Q: What does r2SCAN give for NASICON-type NaSn₂P₃O₁₂ (#167) (remark: has imaginary modes; without LO-TO splitting)?
A: The highest Γ-point phonon frequency is 1219 cm^-1.